Calculated properties

According to DFT (r2SCAN), a struck O lattice atom in O$_2$Si (α-quartz structure, PKA coordinated by 2 Si, 180-atom supercell, T = 0 K, recoil direction ~3° from [000$\bar{1}$] and 45° from the direction to a bonded neighbor, impact parameter 1.2 Å to the Si atom 1.1 Å ahead, single trajectory at a PKA energy of 20.6 eV) (remark: not checked against measurements) has a trajectory's peak potential energy above that of the defect-free crystal of 16.55 eV.

At the RPBE on r2SCAN geometries level, a struck O lattice atom in Al$_2$O$_3$ (corundum structure, PKA coordinated by 4 Al, 190-atom supercell at 0 K, recoil direction [-0.2 -0.8 1 -0.17], 61° from the direction to a bonded neighbor, impact parameter 0.9 Å with the Al atom 3.1 Å ahead, single trajectory, PKA energy 24.8 eV) (remark: not checked against measurements) shows a trajectory's peak potential energy above that of the defect-free crystal of 19.42 eV.

At the DFT (r2SCAN) level, a struck Si lattice atom in cubic Si (Fd$\bar{3}$m) (single 10.9 eV recoil event, 4 Si nearest neighbours, 144-atom supercell at 0 K, initial velocity ~3° from [$\bar{1}$$\bar{1}$$\bar{1}$] and 69° from the vector to one of those neighbours, aimed to miss the Si atom 4.0 Å ahead by 2.0 Å) (remark: not checked against measurements) shows a trajectory's peak potential energy above that of the defect-free crystal of 9.67 eV.

At the PBEsol on r2SCAN geometries level, a struck C lattice atom in cubic CSi (F$\bar{4}$3m) (single 46.9 eV recoil event, 4 Si nearest neighbours, 184-atom supercell at 0 K, initial velocity ~3° from [$\bar{1}$$\bar{1}$$\bar{1}$] and 3° from the vector to one of those neighbours, aimed to miss the Si atom 1.9 Å ahead by 0.1 Å) (remark: not checked against measurements) shows a trajectory's peak potential energy above that of the defect-free crystal of 35.85 eV.

According to r2SCAN molecular dynamics, a recoiling N atom in AlN (P63mc) (wurtzite structure, bonded to 4 Al, 192-atom cell at 0 K, kicked along [0.19 0.81 -1 0.17], 14° from pointing at a bonded neighbour, on a line that passes 0.4 Å from the Al atom 1.8 Å ahead, one trajectory after a recoil of 61.6 eV) has a potential energy increase ΔU with respect to the ideal lattice after 292.14 fs of 23.46 eV.

At the r2SCAN molecular dynamics level, a struck N lattice atom in N$_4$Si$_3$ (β-Si$_3$N$_4$ structure, PKA off the threefold axes with 3 Si neighbors, 182-atom supercell, 0 K, recoil direction ~3° from [0001] and 34° from the direction to a bonded neighbor, impact parameter 0.1 Å with the N atom 2.9 Å ahead, single trajectory, PKA energy 20.6 eV) shows a potential energy increase ΔU with respect to the ideal lattice after 26.78 fs of 15.63 eV, a potential energy increase ΔU with respect to the ideal lattice after 40.1 fs of 16.65 eV, a potential energy increase ΔU with respect to the ideal lattice after 57.73 fs of 16.08 eV, a potential energy increase ΔU with respect to the ideal lattice after 88.48 fs of 13.93 eV, a potential energy increase ΔU with respect to the ideal lattice after 130.59 fs of 11.89 eV and a potential energy increase ΔU with respect to the ideal lattice after 196.66 fs of 11.94 eV.

At the HSE06 on r2SCAN geometries level, a struck O lattice atom in N$_2$OSi$_2$ (single 13.1 eV recoil event, 200-atom sinoite supercell with a > b > c at 0 K, struck atom 2-fold coordinated by Si, momentum along [0.31 -1 -0.4], at 80° to the direction of a bonded atom, initial line of flight passing 0.8 Å from the N atom 4.1 Å ahead) (remark: not checked against measurements) shows a trajectory's peak potential energy above that of the defect-free crystal of 11.66 eV.

According to RPBE on r2SCAN geometries, a struck Ge lattice atom in cubic ordered Si$_{0.5}$Ge$_{0.5}$ (F$\bar{4}$3m) (144-atom simulation box at 0 K, individual trajectory at recoil energy 17.2 eV, 4 bonded Si neighbours, impulse along [-0.08 -1 -0.75] at 33° to the direction towards one of them, Ge atom 3.9 Å forward along the recoil axis and 0.6 Å off it) (remark: not checked against measurements) has a trajectory's peak potential energy above that of the defect-free crystal of 12.38 eV.

According to PBEsol on r2SCAN geometries, a recoiling C atom in C (Fd-3m) (bonded to 4 C, 184-atom cell at 0 K, kicked about 3° off [110], 37° from pointing at a bonded neighbour, on a line that passes 0.1 Å from the C atom 2.5 Å ahead, one trajectory after a recoil of 61.6 eV) (remark: not checked against measurements) has a trajectory's peak potential energy above that of the defect-free crystal of 49.93 eV.

According to RPBE on r2SCAN geometries, a struck Ge lattice atom in cubic Ge (Fd$\bar{3}$m) (single 9.95 eV recoil event, 4 Ge nearest neighbours, 144-atom supercell at 0 K, initial velocity ~3° from [$\bar{1}$$\bar{1}$$\bar{1}$] and 69° from the vector to one of those neighbours, aimed to miss the Ge atom 4.2 Å ahead by 2.1 Å) (remark: not checked against measurements) has a trajectory's peak potential energy above that of the defect-free crystal of 7.01 eV.

At the r2SCAN molecular dynamics level, a struck Mg lattice atom in cubic MgO (Fm$\bar{3}$m) (184-atom simulation box at 0 K, individual trajectory at recoil energy 39.1 eV, 6 bonded O neighbours, impulse along [-0.03 0.87 1] at 41° to the direction towards one of them, Mg atom 3.0 Å forward along the recoil axis and 0.2 Å off it) shows a potential energy increase ΔU with respect to the ideal lattice after 3.19 fs of 2.19 eV, a potential energy increase ΔU with respect to the ideal lattice after 4.48 fs of 4.45 eV, a potential energy increase ΔU with respect to the ideal lattice after 7.13 fs of 10.30 eV, a potential energy increase ΔU with respect to the ideal lattice after 10.03 fs of 15.52 eV, a potential energy increase ΔU with respect to the ideal lattice after 15.4 fs of 18.46 eV and a potential energy increase ΔU with respect to the ideal lattice after 22.81 fs of 17.55 eV.

According to HSE06 on r2SCAN geometries, a recoiling O atom in HfO2 (monoclinic baddeleyite structure, axes a < b < c, β = 99°, bonded to 4 Hf, 192-atom cell at 0 K, kicked about 3° off [010], 48° from pointing at a bonded neighbour, on a line that passes 0.4 Å from the O atom 2.7 Å ahead, one trajectory after a recoil of 24.8 eV) (remark: not checked against measurements; may be off, as a trajectory didn't conserve energy well) has a trajectory's peak potential energy above that of the defect-free crystal of 18.09 eV.